alpha-GeTe (space group R3m) was studied in mBJ, where its m<sub>e</sub>* equals 0.17 m₀.